Simulation summary

Q: What does GGA-PBE give for monoclinic ordered Ge0.125Si0.875 in No. 6?
A: The lattice constant a is 6.400 Å, the lattice constant b is 3.874 Å, the lattice constant c is 6.708 Å, the density is 2.688 g/cm³, the mean distance to the nearest neighbour is 2.369 Å and the β of the conventional cell is 90.00 °.